First-principles data

Calculations on CuNiSrSi (No. 160) with DFT-r2SCAN yield a phonon-induced electrical resistivity parallel to the basal plane at 300 K of 8.185 uOhm cm, a phonon-induced electrical resistivity in the c direction at 300 K of 164.7 uOhm cm, a λep of 0.272 and an electron mean free path at 300 K of 11.78 nm. Calculations on GaHf2C (No. 166) (fixed Ti2GaC cell) with DFT-PBEsol yield a phonon-induced electrical resistivity parallel to the basal plane at 300 K of 10.83 uOhm cm, a phonon-induced electrical resistivity in the c direction at 300 K of 22.63 uOhm cm, a λep of 0.293 and an electron mean free path at 300 K of 11.02 nm. Calculations on Ni2AuGa (P4/mmm) with DFT-r2SCAN yield a phonon-induced electrical resistivity parallel to the basal plane at 300 K of 35.11 uOhm cm, a phonon-induced electrical resistivity in the c direction at 300 K of 26.30 uOhm cm, a λep of 0.134 and an electron mean free path at 300 K of 10.60 nm. With DFT-r2SCAN, we obtain for Ru2PtTi (No. 123) (fixed TiPtNi2 cell) a phonon-induced electrical resistivity parallel to the basal plane at 300 K of 10.82 uOhm cm, a phonon-induced electrical resistivity in the c direction at 300 K of 12.22 uOhm cm, a λep of 0.562 and an electron mean free path at 300 K of 6.097 nm. With DFT-PBEsol, we obtain for Mo3B2 (No. 127) a phonon-induced electrical resistivity parallel to the basal plane at 300 K of 17.73 uOhm cm, a phonon-induced electrical resistivity in the c direction at 300 K of 28.89 uOhm cm, a λep of 0.613 and an electron mean free path at 300 K of 4.799 nm. Calculations on Ir3Ru3MoTi (No. 99) (fixed TiMoRu3Ni3 cell) with DFT-r2SCAN yield a phonon-induced electrical resistivity parallel to the basal plane at 300 K of 10.02 uOhm cm, a phonon-induced electrical resistivity in the c direction at 300 K of 16.58 uOhm cm, a λep of 0.447 and an electron mean free path at 300 K of 8.054 nm. Calculations on delta-SnAu with DFT-r2SCAN yield a phonon-induced electrical resistivity parallel to the basal plane at 300 K of 10.77 uOhm cm, a phonon-induced electrical resistivity in the c direction at 300 K of 14.87 uOhm cm, a λep of 0.541 and an electron mean free path at 300 K of 9.767 nm. Measurements on it find a resistivity of 8 μΩ cm (298 K) and a resistivity of 11.1 μΩ cm (298 K). With DFT-r2SCAN, we obtain for Ga2PdCaGe (No. 107) a phonon-induced electrical resistivity parallel to the basal plane at 300 K of 14.91 uOhm cm, a phonon-induced electrical resistivity in the c direction at 300 K of 27.35 uOhm cm, a λep of 0.419 and an electron mean free path at 300 K of 8.940 nm. Calculations on AgAuZr2 (No. 139) (fixed Zr2AuZn cell) with DFT-PBEsol yield a phonon-induced electrical resistivity parallel to the basal plane at 300 K of 17.81 uOhm cm, a phonon-induced electrical resistivity in the c direction at 300 K of 20.66 uOhm cm, a λep of 0.722 and an electron mean free path at 300 K of 3.943 nm. Calculations on Ir2RuSi2 (No. 164) with DFT-r2SCAN yield a phonon-induced electrical resistivity parallel to the basal plane at 300 K of 10.02 uOhm cm, a phonon-induced electrical resistivity in the c direction at 300 K of 16.89 uOhm cm, a λep of 0.372 and an electron mean free path at 300 K of 9.089 nm. With DFT-r2SCAN, we obtain for Al3ZnLa (No. 119) a phonon-induced electrical resistivity parallel to the basal plane at 300 K of 25.78 uOhm cm, a phonon-induced electrical resistivity in the c direction at 300 K of 32.44 uOhm cm, a λep of 0.292 and an electron mean free path at 300 K of 10.06 nm. With DFT-PBEsol, we obtain for CaBa (No. 194) (fixed BaSr cell) (remark: doubtful) a phonon-induced electrical resistivity parallel to the basal plane at 300 K of 64.03 uOhm cm, a phonon-induced electrical resistivity in the c direction at 300 K of 66.33 uOhm cm, a λep of 0.256 and an electron mean free path at 300 K of 5.161 nm. With DFT-PBEsol, we obtain for AlMg2Y3 (No. 123) (fixed Y3Ag2Al cell) a phonon-induced electrical resistivity parallel to the basal plane at 300 K of 95.83 uOhm cm, a phonon-induced electrical resistivity in the c direction at 300 K of 86.74 uOhm cm, a λep of 0.733 and an electron mean free path at 300 K of 2.451 nm. Calculations on AlRu2Sc3 (No. 123) with DFT-r2SCAN yield a phonon-induced electrical resistivity parallel to the basal plane at 300 K of 8.212 uOhm cm, a phonon-induced electrical resistivity in the c direction at 300 K of 19.39 uOhm cm, a λep of 0.250 and an electron mean free path at 300 K of 13.70 nm. With DFT-r2SCAN, we obtain for CuLaP (No. 109) (fixed LaRhP cell) a phonon-induced electrical resistivity parallel to the basal plane at 300 K of 89.64 uOhm cm, a phonon-induced electrical resistivity in the c direction at 300 K of 122.1 uOhm cm, a λep of 0.706 and an electron mean free path at 300 K of 2.496 nm. With DFT-r2SCAN, we obtain for CuZrSc4 (No. 123) a phonon-induced electrical resistivity parallel to the basal plane at 300 K of 76.60 uOhm cm, a phonon-induced electrical resistivity in the c direction at 300 K of 171.2 uOhm cm, a λep of 0.700 and an electron mean free path at 300 K of 1.935 nm.